- amorphous InGaZnO₄ with a low mass density of 5.24 g cm⁻³, Zn atom (bonded to 4 O at 1.89 to 2.01 Å), pristine structure from quench run 8: DFT-r2SCAN (remark: such values missed their lab check; a learned potential made the glass) ⁶⁷Zn quadrupole coupling C_Q (eQV_zz/h) 22.4 MHz, electric field gradient asymmetry parameter 0.45